Within PBEsol on r²SCAN geometries, Zr_Hf substitutional defect in amorphous Hf₄₁Si₁₁N₄₈ (arithmetic mean over sites) (remark: not checked against measurements; a learned potential made the glass; sites were chosen for an easy hop of the host's atom) is found to have a solute–vacancy binding energy for an adjacent Hf vacancy (positive = attraction) of 0.01 eV, a barrier to jump into a neighbouring Hf vacancy of 1.76 eV and an activation energy offset from hafnium self-diffusion by vacancy hopping (migration energy difference minus vacancy binding energy) of -0.02 eV.